| Compound | Symmetry | System | Method | Result |
|---|---|---|---|---|
| ordered SnSe0.5Te0.5 | Amm2 | +3% biaxial strain in the (001) plane | rev-vdW-DF2 | E_strained − E_unstrained 17.23 meV atom⁻¹; average in-plane stress (tensile positive) 2.996 GPa |
| paraelectric LiNbO3 | R-3c | -1.5% biaxial strain in the (0001) plane | PET-OMat-S (machine-learned potential) | E_strained − E_unstrained 4.047 meV atom⁻¹; average in-plane stress (tensile positive) -4.014 GPa |
| epsilon-indium(II) selenide | P-6m2 | +2% biaxial strain in the (0001) plane, other dimensions held | CHGNet 0.3.0+D3(BJ) (machine-learned potential) | E_strained − E_unstrained 4.249 meV atom⁻¹; average in-plane stress (tensile positive) 0.943 GPa |
| PtAuIn2Ge2 | R-3m | -1.6% uniaxial strain along [11-20] | SevenNet-l3i5 (machine-learned potential) | E_strained − E_unstrained 0.598 meV atom⁻¹; stress along the uniaxial loading direction (positive for tension) -0.529 GPa |